| crystal | case | method | remark | energy cost of removing a neutral chlorine atom with all atomic positions fixed [eV] |
|---|---|---|---|---|
| Cl-passivated Si(111) (one Cl per top-layer Si) | recoil ejection of Cl from the surface, momentum imparted along the outward normal to the topmost atom, Cl, held to the surface by 1 Cl-Si bond, 1.15 nm² surface cell at 0 K | PBEsol on r2SCAN geometries | the same calculation in r2SCAN missed its lab check on differences between elements' cohesive energies | 4.29 |